Q: What does r²SCAN give for La₄Fe₃C₅ [C2/m, No. 12]?
A: The logarithmic derivative of the magnetic moment with respect to volume is 1.05 and the B is 83.0 GPa.